Within HSE06, orthorhombic NbAsS in Immm, #71 is found to have a mean density of states in a window of roughly ±0.2 eV centred on EF of 0.622 states/eV per atom. orthorhombic intermetallic W₃Mn in Cmmm, #65 was studied in HSE06, where its mean density of states in a window of roughly ±0.2 eV centred on EF equals 0.403 states/eV per atom, its DOS spin polarization near EF equals 36.05 % and its maximum site-projected spin moment equals 3.961 μ_B.